Computed values

crystal & case & method & remark & shortest Si-N bond distance [Å] & longest Si–N bond [Å] & d(Si–H) [Å] \\
\hline
pristine (0001) facet of β-phase Si₃N₄ & surface Si atom (bonded to 3 N and H; 0.4 Å below the adsorbate-free surface's top heavy atom; one of 3 alike) beside intact adsorbed trisilylamine, at a coverage of 0.67/nm² & r2SCAN+rVV10 & the surface is metastable, as it has a lower form; at best metastable, as a reacted form is lower & 1.61 & 1.77 & 1.65 \\